DFT results

CaMn2P2 (001) surface (#139), half a layer of Ca termination above P | DFT (r2SCAN) | mean in-plane tensile surface stress: -0.2 N/m
Ca3In2As4 (#58), As self-interstitial | r2SCAN+rVV10 with HSE06 band edges (remark: further charges may be stable) | trap level E_t − E_v (1+/1-): 0.33 eV | trap depth E_c − E_t (1+/1-): 0.55 eV
YAuS2 (#166), antisite Y on the Au sublattice, at the defect's most favorable μ limit | r2SCAN+rVV10 with HSE06 band edges (remark: further charges may be stable) | defect formation energy with E_F halfway between the VBM and CBM: 2.67 eV
RbZn2(BO3)Cl2 (#155), Li-on-Zn substitution | DD-RSH-CAM (remark: further charges may be stable) | trap level E_t − E_v (0/1-): 3.01 eV | trap depth E_c − E_t (0/1-): 5.71 eV